Simulation summary

Crystal, Symmetry, System, Theory, Remark, me* [m₀], observed
ZnHg₂Cd₂Se₃S₂, Cm, -, DFT (r2SCAN), -, 0.06, -
Sb₄Te₃SeBr₄, P3m1, -, optB86b-vdW, -, 0.21, -
Pb₆Te₃Se₂S, Pmm2, -, rev-vdW-DF2, doubtful: the gap is so narrow that the bands may be inverted, 0.14, -
Cu₄Sb₄SeS₃Te₄, Pm, -, rev-vdW-DF2, doubtful: the gap is so narrow that the bands may be inverted, 0.07, -
Cs2SiH6, Fm-3m, -, DFT-PBEsol, -, 0.43, -
BaCaZnN₂ (barium calcium zinc nitride), I4mm, -, DFT-PBEsol, doubtful, 0.72, -
ZrTiPt2Si2, R3m, -, DFT-PBEsol, -, 0.44, -
B1 barium oxide, -, -, HSE06+D3, -, 0.49, "BaO (phase not stated): electron mass 0.59 m_e (600 K, Hall mobility)"
Cs2TeCl4Br2, I4/mmm, -, PBEsol+D3(BJ), -, 0.63, -
MgCaS₂O₈, P3̄m1, -, vdW-DF3-opt1, -, 0.62, -
Ba₆PtS₅ (barium platinum sulfide), C2/m, -, r2SCAN+rVV10, doubtful, 1.29, -
Cs₄Te₃Se₃, P1, -, mBJ, -, 0.52, -
La₂InGaO₆ (lanthanum indium gallium oxide), C2/m, -, DFT (r2SCAN), -, 0.45, -
Mg₆Ca₃SbP₂As₃, P31m, -, DFT (r2SCAN), -, 0.38, -
Al₆N₅As, P31m, -, DFT (r2SCAN), -, 0.29, -
SrAsH, P21/m, -, BEEF-vdW, -, 0.44, -
AlSiO₃, P3̄1m, -, DFT (r2SCAN), -, 1.13, -
SnBa₄GeO₈, Pm, -, DFT (r2SCAN), -, 0.48, -
Ga₂InP₂Sb, Cm, -, SCAN+rVV10, -, 0.06, -
BaAl2Se4, Cccm, -, DFT (r2SCAN), -, 0.54, -
HgZnS₂ (mercury zinc sulfide), Cm, -, DFT (r2SCAN), -, 0.11, -
Ga₂MgSe₃Te, C2, -, DFT (LDA), -, 0.16, -
MgAg₂I₄ (magnesium silver iodide), I4̄2m, -, PBEsol+D3(BJ), -, 0.22, -
CaPS₃, C2/m, -, DFT (LDA), -, 0.70, -
SbTeBr, P3m1, "isolated sheet, thickness 1 layer", DFT (LDA), -, 0.15, -
Ag₂SiSTe₂, Cmc2₁, -, r2SCAN+D3(BJ), -, 0.18, -
MgCs₂Br₂Cl₂, I4/mmm, -, DFT (LDA), -, 0.36, -
Mg₆STe₅, C2/m, -, N12, doubtful, 0.23, -
Bi₂Ba₂O₂Te₃, C2/m, -, hybrid DFT (HSE06), doubtful, 0.26, -
LiTlCl₄ (lithium thallium chloride), C2/m, -, rVV10, -, 0.45, -
Li6P2Te3Se5, P1, -, BLYP, -, 0.80, -
Ga2VPO8, P-4, -, SG4, -, 2.80, -